DFT results

According to RPBE, ordered Ge0.5Sn0.5O2 (C2) (remark: doubtful: it includes the strain energy of another functional's geometry) has a formation energy per atom of -1.32 eV/atom.
At the vdW-DF-C09 level, SnGeSi (C2) shows a computed VBM–CBM gap of 0.00 eV.
At the MACE-MPA-0 (machine-learned potential) level, ZnCdSnMgO4 (Pmmm) shows a formation energy per atom of -1.41 eV/atom.
According to DFT-PBEsol, Au3MgZn2 (P-3m1) has a longitudinal sound velocity vl (polycrystalline) of 3.514 km s⁻¹, a polycrystalline shear wave velocity of 1.563 km s⁻¹ and a Debye temperature derived from elastic moduli of 208.5 K.
According to SevenNet-0 (machine-learned potential), the (100) facet of Fe5Mn (C2/m) (d_slab = 10.2 Å) has a specific surface energy of 1.71 J/m2.
At the DFT-PBEsol level, the (100) facet of Co2TaTiSi2 (Pmn21) (d_slab = 3.6 Å) shows an E_vac − EF of 4.55 eV.
At the PBE0 level, ordered Bi2Se0.5S2.5 (Pm) (remark: doubtful: it includes the strain energy of another functional's geometry) shows an enthalpy of mixing ΔH_mix from the R-3m end members Bi2Se3 and Bi2S3 of -2.470 meV atom⁻¹.
According to DFT (LDA), Al8Ti3 (C2/m) has a DOS near EF (about ±0.4 eV) of 0.551 states/eV per atom.
At the DFT-PBEsol level, the (11-20) surface of CdHg2Se3 (P3m1) (6.5 Å film) shows a mean nearest-neighbour (NN) spacing of 2.603 Å, a film thickness measured between the outermost atomic centers of 4.722 Å and a closest atom–atom distance of 2.579 Å.
According to DFT-PBEsol, the (100) facet of rutile GeO2 (P42/mnm) (d_slab = 8.9 Å) has a mean nearest-neighbour (NN) spacing of 1.855 Å, a film thickness measured between the outermost atomic centers of 8.592 Å and a closest atom–atom distance of 1.823 Å.
According to DFT (LDA), a neutral N vacancy in HfTiN2 (P-6m2) (36-atom cell) has a DOS near EF (about ±0.4 eV) of 0.328 states/eV per atom.
According to r²SCAN+rVV10, a neutral B interstitial in alpha-Ti (P63/mmc) (36-atom cell, from the pure elements) (remark: doubtful: it includes the strain energy of another functional's geometry) has an energy of formation of -0.44 eV.